Calculated properties

With HSE06, we obtain for a titanium interstitial defect in zinc-blende BP (charge +1, 3 unpaired electrons) an onsite force constant Φ$_{ii}$ of the titanium atom along any direction of 30.2 eV/Å².